First-principles data

1. Ga5AlAs6 in C222, orthorhombic, +1% (001) biaxial strain: PBE unit-cell edge length a 5.821 angstrom, lattice parameter b 17.46 angstrom, unit cell dimension c 5.712 angstrom, D_calc 4.721 g/cm3, average nearest-neighbor distance ⟨dNN⟩ 2.501 angstrom, shortest Al–neighbor distance in the first coordination shell 2.493 angstrom
2. Fe6CoPt in P4/mmm, tetragonal: PBEsol unit-cell edge length a 4.045 angstrom, unit cell dimension c 5.758 angstrom, D_calc 10.38 g/cm3, average nearest-neighbor distance ⟨dNN⟩ 2.461 angstrom, shortest Fe–neighbor distance in the first coordination shell 2.438 angstrom, longest Fe bond length in the first coordination shell 3.035 angstrom